Simulation summary

- Nb3Cu2 in I4/mmm, tetragonal, Hf-on-Nb substitution (HfNb) (next to 2 Cu and 12 Nb), 1 in 15: GGA-PBEsol density of states within about 0.4 eV of the Fermi level 0.646 states/eV per atom
- ordered Cd0.2Hg0.8Se0.6S0.2Te0.2 in C2221, orthorhombic: Stillinger-Weber (force field) volume 28.4 Å³ per atom